formula	case	method	mean formation energy per adsorbate (0.8 per nm², against SiH4(g) and H2(g)) [eV]	mean formation energy per adsorbate (2.5 per nm², against SiH4(g) and H2(g)) [eV]	mean formation energy per adsorbate (5.0 per nm², against SiH4(g) and H2(g)) [eV]	mean formation energy per adsorbate (7.6 per nm², against SiH4(g) and H2(g)) [eV]	mean formation energy per adsorbate (8.4 per nm², against SiH4(g) and H2(g)) [eV]	mean formation energy per adsorbate (10.1 per nm², against SiH4(g) and H2(g)) [eV]
Ir(100) slab with a SiH adsorbate layer	surface cell area 1.19 nm²	optB88-vdW//rev-vdW-DF2	-2.81	-2.85	-2.88	-2.74	-2.60	-2.35